Simulation summary

Q: What does r2SCAN meta-GGA give for Ca4PdCu in C2/c, monoclinic?
A: The colour CIELAB (L*) is 87, the colour CIELAB (a*) is -6, the colour CIELAB (b*) is 19 and the colour CIELAB (C*) is 20.

Task: estimate the r2SCAN meta-GGA result for Ti2Co2Sn in R-3m, rhombohedral.
Answer: unscreened plasma energy of free electrons 3.44 eV, least unscreened plasma energy over polarisations 3.28 eV, lowest plasmon 16.38 eV, sunlight absorbed by an opaque piece 47 %, daylight through a 10 nm film 18 % and width of hyperbolic range 0.00 eV

Q: What does r2SCAN+rVV10 give for Y8BTe4S3 in R-3m, rhombohedral?
A: The reflectance (450 nm) is 27 %, the reflectance (550 nm) is 27 %, the reflectance (633 nm) is 40 % and the reflectance (650 nm) is 43 %.

Q: What does r2SCAN meta-GGA give for Zr4ZnGa3 in Pmm2?
A: The formation energy is -0.6 eV/atom.